DFT results

PBEsol on rescaled r2SCAN geometries gives a free-standing 0.71 nm thick (111) film of Ag (Fm-3m) (3 atomic layers, with 6.9 F atoms/nm² adsorbed in an ordered layer on the top face) (remark: not checked against measurements) a fluorine adsorption energy ΔE_ads per adatom (referenced to ½ F2, negative if favorable, without zero-point correction) of -2.36 eV.